Simulation summary

Ge at the Σ3 (111)[1-10] symmetric tilt grain boundary in fcc Rh, one solute atom per 0.75 nm² by DFT-PBEsol (remark: the same calculation in r2SCAN missed its lab check) → minimum segregation energy over all sites, relative to a substitutional site in bulk Rh (negative if bound) -0.05 eV
silylation channel of the gas-phase MoCl4 + Si2Cl6 reaction leading to Mo(SiCl3)Cl3 + SiCl4 by ωB97X-D3(BJ) → r(Mo–Si) for the bond formed in the first product 2.43 Å, Mayer bond order of the first product's new molybdenum–silicon bond 1.02, Hirshfeld charge of Mo in the first product 0.49 e, distance between the newly bonded Si and Cl atoms in the second product 2.02 Å, Mayer bond index for the Si-Cl bond formed in the second product 1.25, Hirshfeld (stockholder) charge on the second product's Si atom 0.34 e